We ran r2SCAN on Nb5W4Rh (No. 123) and found that its C_abs/V of a small sphere in water (400–700 nm) is 12 μm²/μm³ and its C_abs/V of a small sphere in water (700–1350 nm) is 3.1 μm²/μm³.

When ScNiRhGe3 (I4/mmm) is calculated with r2SCAN, the C_abs/V of a small sphere in water (400–700 nm) is 14 μm²/μm³ and the C_abs/V of a small sphere in water (700–1350 nm) is 5.0 μm²/μm³.

When Rh2InP (No. 59) is calculated with r2SCAN, the C_abs/V of a small sphere in water (400–700 nm) is 15 μm²/μm³ and the C_abs/V of a small sphere in water (700–1350 nm) is 5.9 μm²/μm³.

When Rh4Ir2Pd (No. 166) is calculated with r2SCAN, the C_abs/V of a small sphere in water (400–700 nm) is 7.1 μm²/μm³ and the C_abs/V of a small sphere in water (700–1350 nm) is 1.5 μm²/μm³.

When NaPtIn5 (No. 123) is calculated with r2SCAN, the C_abs/V of a small sphere in water (400–700 nm) is 13 μm²/μm³ and the C_abs/V of a small sphere in water (700–1350 nm) is 3.0 μm²/μm³.

We ran r2SCAN on AgAl6 (No. 2) and found that its C_abs/V of a small sphere in water (400–700 nm) is 4.8 μm²/μm³ and its C_abs/V of a small sphere in water (700–1350 nm) is 1.3 μm²/μm³.

We ran r2SCAN on Pd6Pt5In (No. 65) and found that its C_abs/V of a small sphere in water (400–700 nm) is 15 μm²/μm³ and its C_abs/V of a small sphere in water (700–1350 nm) is 2.7 μm²/μm³.

When Sc2Ni3CuSi4 (No. 115) is calculated with r2SCAN, the C_abs/V of a small sphere in water (400–700 nm) is 16 μm²/μm³ and the C_abs/V of a small sphere in water (700–1350 nm) is 8.3 μm²/μm³.

When Ag2Zn7Al2 (No. 12) is calculated with r2SCAN, the C_abs/V of a small sphere in water (400–700 nm) is 7.1 μm²/μm³ and the C_abs/V of a small sphere in water (700–1350 nm) is 2.4 μm²/μm³.

We ran r2SCAN on Nb3IrN (No. 63) and found that its C_abs/V of a small sphere in water (400–700 nm) is 11 μm²/μm³ and its C_abs/V of a small sphere in water (700–1350 nm) is 3.9 μm²/μm³.

We ran r2SCAN on PrMg2 (Fd-3m) and found that its C_abs/V of a small sphere in water (400–700 nm) is 21 μm²/μm³ and its C_abs/V of a small sphere in water (700–1350 nm) is 5.1 μm²/μm³.

When Ca2Cu4GaSn3 (No. 115) is calculated with r2SCAN, the C_abs/V of a small sphere in water (400–700 nm) is 25 μm²/μm³ and the C_abs/V of a small sphere in water (700–1350 nm) is 5.2 μm²/μm³.